Simulation summary

compound  symmetry  system  method  remark  energy of substitution [eV]
Ta4NbC5  C2/m  Ti substituting for Ta (site 2 of 2), 1 in 12  MACE-MPA-0 (machine-learned potential)  -  -0.92
tungsten titanium carbide WTi₃C₄  R3̄m  Zr_Ti (site 2 of 2), substituted fraction x = 1/12  r2SCAN+SOC  -  0.57
In₂Ga₂P₃As  R3m  Pb_In (next to 4 P), substituted fraction x = 1/8  LAK  doubtful: it includes the strain energy of another functional's geometry  2.09
pyrite-type ruthenium(IV) oxide  -  H_O, substituted fraction x = 1/16  PW91  doubtful: it includes the strain energy of another functional's geometry  2.89
Cd4SSeTe2  R3m  Al substituting for Cd (next to 3 Se and 1 Te), 1 in 16  DFT (LDA)  doubtful: it includes the strain energy of another functional's geometry  0.28
magnesium cadmium zinc oxide Mg₂CdZnO₄  Cm  In_Cd (site 2 of 2), substituted fraction x = 1/4  revPBE  doubtful: it includes the strain energy of another functional's geometry  0.21
Sn₆Ge₃Si₅  P1  Mg_Sn (site 5 of 6), substituted fraction x = 1/12  DFT-PBEsol  doubtful: it includes the strain energy of another functional's geometry  0.55
Ga₂SeS  P6̄m2  Cd_Ga (next to 1 Ga and 3 Se), substituted fraction x = 1/16  PBE+D3(BJ)  doubtful  1.31
Al₂AsSb  P3m1  Sn_Sb, substituted fraction x = 1/9  DFT-PBE  -  1.04
3C-silicon carbide  F4̄3m  In_Si, substituted fraction x = 1/16  PW91  doubtful: it includes the strain energy of another functional's geometry  4.27
Mg2SSe  R3m  Sb substituting for Mg (next to 3 S and 1 Se), 1 in 14  DFT-PBEsol  -  3.81
AlBN₂  P4̄m2  Pb_Al, substituted fraction x = 1/8  DFT-PBE  -  8.66
gallium aluminum phosphide GaAl₄P₅  I4̄  Ge_P (next to 4 Al), substituted fraction x = 1/15  PET-OMat-S (machine-learned potential)  -  2.22
hafnium zirconium oxide HfZr₃O₈  I4̄2m  Ta_Zr (site 1 of 2), substituted fraction x = 1/12  r2SCAN+D3(BJ)  doubtful: it includes the strain energy of another functional's geometry  3.47
WSiC₂  R3m  N_C (4-fold site), substituted fraction x = 1/14  PET-MAD-S 1.6 (machine-learned potential)  -  -1.73
rutile VO2  P42/mnm  N substituting for O, 1 in 16  DFT-PBE  doubtful: it includes the strain energy of another functional's geometry  2.72
Hf₂Ru₂AsP  P6̄  Pb_As (next to 6 Hf and 3 Ru), substituted fraction x = 1/6  DFT-PBE  doubtful: it includes the strain energy of another functional's geometry  3.03
YScIn2N4  R-3m  Hf substituting for Sc, 1 in 4  r2SCAN+SOC  doubtful: it includes the strain energy of another functional's geometry  1.33
TiSi3C4  P3m1  P substituting for C (site 4 of 4), 1 in 16  vdW-DF-cx  doubtful: it includes the strain energy of another functional's geometry  0.67
Hf₄TaS₆Te₄  P3̄m1  I_Te (site 2 of 2), substituted fraction x = 1/16  MACE-MPA-0 (machine-learned potential)  doubtful: it includes the strain energy of another functional's geometry  -0.27
ZrNbO4  P-4m2  In substituting for Zr, 1 in 4  DFT (LDA)  doubtful: it includes the strain energy of another functional's geometry  4.67
copper titanium sulfide CuTi₂S₄  I4₁/amd  Ga_Cu, substituted fraction x = 1/4  PET-OMAD-S (machine-learned potential)  -  0.11
SnSi₄C₅  P3m1  Sc_Sn, substituted fraction x = 1/4  DFT-PBE  doubtful: it includes the strain energy of another functional's geometry  -1.42
cadmium zinc selenide Cd₃ZnSe₄  P4̄3m  Ga_Zn, substituted fraction x = 1/4  DFT-PBE  -  0.81